First-principles data

Q: What does PBEsol ΔSCF on r2SCAN+rVV10 geometries give for a surface Ti atom (bonded to 5 O, and to O of the adsorbate; 1.5 Å below the adsorbate-free surface's top heavy atom) beside the adsorbed product of the step O-Ti(OtBu)3* + H2O → O-Ti(OH)(OtBu)2* + tBuOH (earlier: Ti(OtBu)4 binds at O-H and loses OtBu as tBuOH) on hydroxylated anatase TiO2(001), with 4.7 terminal OH per nm² (coverage 0.78 per nm²) (remark: its lab check passed, but had no case like this; the real surface's full reconstruction is left out; the product may have lower forms; less sure for a transition metal in a compound)?
A: The Ti 2p3/2 BE shift from the substrate signal is -0.09 eV.